DFT results

Crystal & Space group & System & Method & Result \\
\hline
Ge2Si & P3m1 & -2.25% (0001) biaxial strain, out-of-plane dimension fixed & HSEsol & calculated direct band gap 1.749 eV \\
MgCdZnMoO6 & R3 & - & DD-RSH-CAM & calculated direct band gap 4.493 eV \\
Mg2STe & I-42d & at 2 GPa & DFT (PBEsol) & calculated direct band gap 2.565 eV \\
SrSc2O4 & Ama2 & +1% biaxial strain in the (010) plane, other dimensions held & HSE06 hybrid DFT & calculated direct band gap 4.992 eV \\
B2BrI5 & Pm & at 6 GPa & r2SCAN+D3(BJ) & calculated direct band gap 2.247 eV \\
Cd5SSe3Te & R3m & uniaxial strain ε = -1.2% along [11-20] & PBE0+SOC & calculated direct band gap 1.100 eV; E_strain 0.630 meV/atom; uniaxial normal stress (compression negative) -0.575 GPa \\
Cd8Se5Te3 & P3m1 & - & r2SCAN+D3(BJ) & calculated direct band gap 0.542 eV \\
CsNa2RhCl6 & R-3 & at 8 GPa & HSE06 hybrid DFT & calculated direct band gap 3.750 eV \\